Computed values

Ga3Al3As2PSb3 (#159) by DFT-LDA (remark: doubtful: it includes the strain energy of another functional's geometry) -> total energy with respect to the P31m configuration with 67% unlike-atom pairs 0.839 meV per atom